Simulation summary

weissbergite (TlSbS2) (P-1) | DFT (r2SCAN) | atomisation energy per atom: 3.05 eV/atom